Calculated properties

1. HfSnSe2S2, sheet, -0.8% uniaxial strain in its plane, at right angles to a shortest lattice vector: TPSS (remark: doubtful) WF 6.09 eV
2. SnSTe, sheet: PBE (remark: doubtful) WF 4.84 eV
3. AuGaSeTe, 2D sheet: PBEsol (remark: doubtful) WF 4.72 eV
4. TaVNb2S8, 2D sheet, both in-plane lattice constants changed by +2.4%: WC WF 5.56 eV
5. NbS2, sheet: r²SCAN WF 6.23 eV
6. NbW3S8, sheet: PBE WF 5.74 eV
7. manganese thiogallate, 2D sheet, both in-plane lattice constants changed by +0.75%: PBE (remark: doubtful) WF 5.66 eV
8. Mo3SnTe8, 2D sheet: PBE+D3(BJ) (remark: doubtful) WF 4.53 eV
9. WPtS4, 2D sheet: r²SCAN (remark: doubtful) WF 4.81 eV
10. MoReSe4, 2D sheet, uniaxial ε = +2.25% along the shortest lattice translation: rev-vdW-DF2 WF 4.42 eV
11. FeVS2Te2, 2D sheet: PBEsol (remark: doubtful) WF 4.17 eV
12. TiSSe, 2D sheet: PBE WF 5.45 eV
13. titanium diselenide, 2D sheet, with the lattice vectors of TiS2: PBE WF 5.13 eV
14. NbSSe, sheet, +3% biaxial strain in its plane: PBEsol (remark: doubtful) WF 5.93 eV
15. TiZrBi2Br2, 2D sheet: PBE WF 4.31 eV
16. ReTe2, sheet: RPBE WF 3.82 eV